{"compound": "orthorhombic Ge1 O4 Si1", "space_group": "Cmmm, no. 65", "system": "lattice fixed to that of SnSiO4", "method": "hybrid DFT (HSE06)", "calculated band gap [eV]": 3.0}
{"compound": "rhombohedral Be1 Cd1 S4 Zn2", "space_group": "R3m, no. 160", "system": "(0001) plane strained biaxially by -3%", "method": "DFT-PBEsol", "calculated band gap [eV]": 1.5}